We ran DFT-PBEsol on the (110) surface plane of silver sesquioxide (Ag2O3) (Fdd2) (16.2 Å film) and found that its ionisation energy is 6.24 eV. We ran DFT-HSE06 on a 2H-barium nickel trioxide(11-20) slab (11.2 Å film) and found that its ionisation energy is 6.29 eV. When a two-dimensional crystal of zinc bismuth fluoride ZnBi2F12 (P-1) (2 layers) is calculated with DFT (LDA), the ionisation energy is 10.88 eV. When an ordered CdSe0.5Te0.5(110) slab (Pmc21) (11.5 Å film) is calculated with r2SCAN+rVV10, the ionisation energy is 5.73 eV. We ran DFT-HSE06 on a NaAcPo2(11-20) slab (R-3m) (9.6 Å film) and found that its ionisation energy is 4.78 eV. When neutral Mn_Mg in a sheet of magnesium manganese chloride Mg2MnCl6 (27-atom cell) is calculated with r2SCAN+rVV10, the ionisation energy is 6.91 eV. We ran SCAN+rVV10 on the (100) surface of Pb5S4Se (I4/m) (9.4 Å film) and found that its ionisation energy is 4.77 eV. When the (001) surface of TiSe2 (Fd-3m) (7.5 Å film) is calculated with DFT-r2SCAN, the ionisation energy is 5.57 eV. We ran HSE12s on a Pb2CdSSe2(010) slab (Imm2) (8.9 Å film) and found that its ionisation energy is 4.71 eV. When a two-dimensional crystal of AsP3 (Pm) (2 layers) is calculated with r2SCAN+D3(BJ) (remark: doubtful), the ionisation energy is 5.46 eV. We ran DFT (LDA) on a two-dimensional crystal of BiSF (Pnma) (3 layers) and found that its ionisation energy is 6.25 eV. We ran HISS+SOC on the (100) surface plane of cesium sodium mercury telluride CsNaHgTe2 (I-4m2) (4.8 Å film) and found that its ionisation energy is 4.54 eV. When the (110) surface plane of strontium mercury germanide Sr2HgGe (Fm-3m) (10.9 Å film) is calculated with DFT-HSE06, the ionisation energy is 2.94 eV. We ran HISS+SOC on a sheet of AuTlBr4 (C2/m) (3 layers) and found that its ionisation energy is 7.56 eV. When neutral Vac_Se in a sheet of ordered GeS0.5Se0.5 (32-atom cell) is calculated with DFT-r2SCAN, the ionisation energy is 4.57 eV. We ran SCAN+rVV10 on a CsPbCl2Br(100) slab (P4/mbm) (7.7 Å film) and found that its ionisation energy is 6.26 eV.